Calculations on the Crᵢ defect in B4 zinc monoxide with HSE06 (remark: this charge state isn't settled) yield a nearest-neighbour Cr–O distance, charge state +3 of 1.91 Å. With HSE06, we obtain for the Cr_Ti defect in cubic perovskite strontium titanium trioxide a nearest-neighbour Cr–O distance, charge state +2 of 1.66 Å, a Cr dopant offset from the lattice site at q = +2 of 0.20 Å, a nearest-neighbour Cr–O distance, charge state +1 of 1.74 Å, a Cr dopant offset from the lattice site at q = +1 of 0.12 Å, a nearest-neighbour Cr–O distance, charge state 0 of 1.89 Å and a Cr dopant offset from the lattice site at q = 0 of 0.00 Å. Calculations on the Crᵢ defect in argutite (germanium(IV) oxide) with HSE06 (remark: this charge state isn't settled) yield a nearest-neighbour Cr–O distance, charge state +3 of 1.85 Å and a nearest-neighbour Cr–O distance, charge state +2 of 1.85 Å. With DD-RSH-CAM, we obtain for interstitial Cr in rhombohedral BaTiO3 in R3m (remark: this charge state isn't settled) a nearest-neighbour Cr–O distance, charge state +6 of 1.57 Å, a nearest-neighbour Cr–O distance, charge state +3 of 1.81 Å and a nearest-neighbour Cr–O distance, charge state +2 of 1.95 Å. Calculations on the Crᵢ defect in rutile titanium(IV) oxide with DD-RSH-CAM yield a nearest-neighbour Cr–O distance, charge state +6 of 1.59 Å, a nearest-neighbour Cr–O distance, charge state +4 of 1.78 Å, a nearest-neighbour Cr–O distance, charge state +3 of 1.86 Å and a nearest-neighbour Cr–O distance, charge state 0 of 1.87 Å. Calculations on the Crᵢ defect in trigonal lithium metaniobate with DD-RSH-CAM (remark: this charge state isn't settled) yield a nearest-neighbour Cr–O distance, charge state +2 of 1.95 Å. With HSE06, we obtain for the Crᵢ defect in rutile tin(IV) oxide (remark: this charge state isn't settled) a nearest-neighbour Cr–O distance, charge state +3 of 1.89 Å. With HSE06, we obtain for the Cr_Hf defect in orthorhombic hafnium zirconate in Cmmm a nearest-neighbour Cr–O distance, charge state -1 of 2.04 Å, a Cr dopant offset from the lattice site at q = -1 of 0.00 Å, a nearest-neighbour Cr–O distance, charge state -2 of 2.11 Å and a Cr dopant offset from the lattice site at q = -2 of 0.00 Å. With r²SCAN, we obtain for the Cr_Ga defect in alpha-gallium sesquioxide in R3̄c a nearest-neighbour Cr–O distance, charge state +3 of 1.70 Å, a Cr dopant offset from the lattice site at q = +3 of 0.02 Å, a nearest-neighbour Cr–O distance, charge state +2 of 1.70 Å, a Cr dopant offset from the lattice site at q = +2 of 0.06 Å, a nearest-neighbour Cr–O distance, charge state +1 of 1.86 Å and a Cr dopant offset from the lattice site at q = +1 of 0.06 Å. With HSE06, we obtain for the Crᵢ defect in t-zirconium(IV) oxide a nearest-neighbour Cr–O distance, charge state +5 of 1.78 Å, a nearest-neighbour Cr–O distance, charge state +4 of 1.79 Å, a nearest-neighbour Cr–O distance, charge state +3 of 1.93 Å, a nearest-neighbour Cr–O distance, charge state +2 of 1.95 Å, a nearest-neighbour Cr–O distance, charge state +1 of 2.03 Å and a nearest-neighbour Cr–O distance, charge state 0 of 2.03 Å. Calculations on the Crᵢ defect in sapphire (aluminum(III) oxide) with HSE06 yield a nearest-neighbour Cr–O distance, charge state +2 of 1.98 Å, a nearest-neighbour Cr–O distance, charge state +1 of 2.04 Å and a nearest-neighbour Cr–O distance, charge state 0 of 2.10 Å. With r²SCAN, we obtain for the Cr_Ti defect in macedonite (lead(II) titanate) a nearest-neighbour Cr–O distance, charge state +2 of 1.61 Å, a Cr dopant offset from the lattice site at q = +2 of 0.06 Å, a nearest-neighbour Cr–O distance, charge state +1 of 1.60 Å, a Cr dopant offset from the lattice site at q = +1 of 0.01 Å, a nearest-neighbour Cr–O distance, charge state -1 of 1.88 Å and a Cr dopant offset from the lattice site at q = -1 of 0.17 Å. Calculations on the Cr_In defect in rhombohedral IGZO in R3m with DD-RSH-CAM (remark: this charge state isn't settled) yield a nearest-neighbour Cr–O distance, charge state +2 of 1.86 Å, a Cr dopant offset from the lattice site at q = +2 of 0.11 Å, a nearest-neighbour Cr–O distance, charge state +1 of 1.91 Å, a Cr dopant offset from the lattice site at q = +1 of 0.00 Å, a nearest-neighbour Cr–O distance, charge state 0 of 2.05 Å and a Cr dopant offset from the lattice site at q = 0 of 0.01 Å. With DD-RSH-CAM, we obtain for the Cr_Mg defect in cubic magnesium monoxide in Fm3̄m a nearest-neighbour Cr–O distance, charge state +2 of 1.91 Å, a Cr dopant offset from the lattice site at q = +2 of 0.01 Å, a nearest-neighbour Cr–O distance, charge state +1 of 2.02 Å, a Cr dopant offset from the lattice site at q = +1 of 0.00 Å, a nearest-neighbour Cr–O distance, charge state 0 of 2.10 Å and a Cr dopant offset from the lattice site at q = 0 of 0.00 Å. With DD-RSH-CAM, we obtain for the Crᵢ defect in tetragonal hafnium(IV) oxide (remark: this charge state isn't settled) a nearest-neighbour Cr–O distance, charge state +6 of 1.71 Å, a nearest-neighbour Cr–O distance, charge state +5 of 1.77 Å, a nearest-neighbour Cr–O distance, charge state +4 of 1.89 Å, a nearest-neighbour Cr–O distance, charge state +3 of 1.92 Å, a nearest-neighbour Cr–O distance, charge state +2 of 1.99 Å and a nearest-neighbour Cr–O distance, charge state +1 of 2.04 Å. With r²SCAN, we obtain for Cr on Mg's site in MgAl2O4 spinel in Fd-3m a nearest-neighbour Cr–O distance, charge state 0 of 1.98 Å, a Cr dopant offset from the lattice site at q = 0 of 0.01 Å, a nearest-neighbour Cr–O distance, charge state -1 of 2.06 Å and a Cr dopant offset from the lattice site at q = -1 of 0.03 Å.